Within GGA-PBEsol, the Nb$_3$Te$_4$ (0001) surface (P6$_3$/m) (9.0 Å thick layer) is found to have an average DOS within approximately ±0.2 eV of the Fermi level of 0.935 states/eV per atom.